We ran DFT (r2SCAN) on ZrTaAl2 in #62 and found that its DOS(EF) is 0.41 per eV per atom.
We ran DFT (r2SCAN) on V6Ga2N in #139 and found that its DOS(EF) is 0.59 per eV per atom.
We ran DFT (r2SCAN) on LaRuRh2B in #123 and found that its DOS(EF) is 0.68 per eV per atom.
When Y8C3S in #166 is calculated with r2SCAN+rVV10, the DOS(EF) is 0.54 per eV per atom.
We ran r2SCAN+rVV10 on EuLu2Po4 in #10 and found that its DOS(EF) is 0.055 per eV per atom.
When NiAs-type NiSb is calculated with DFT (r2SCAN), the DOS(EF) is 0.43 per eV per atom.
When Mg3Ga3Sn in #176 is calculated with DFT (r2SCAN), the DOS(EF) is 0.39 per eV per atom.
We ran DFT (r2SCAN) on LiVPt6 in #123 and found that its DOS(EF) is 0.84 per eV per atom.
We ran r2SCAN+rVV10 on La4GaTe2Se in #10 and found that its DOS(EF) is 0.50 per eV per atom.
When Ba2ZnGe2 in #12 is calculated with DFT (r2SCAN), the DOS(EF) is 0.040 per eV per atom.
We ran DFT (r2SCAN) on Y2Ni3Ge2 in #12 and found that its DOS(EF) is 0.53 per eV per atom.
We ran DFT (r2SCAN) on Sc5NS4 in #139 and found that its DOS(EF) is 0.40 per eV per atom.